Calculated properties

## FrBiN2 (Fd-3m)
PET-MAD-S 1.6 (machine-learned potential) results
B0: 47 GPa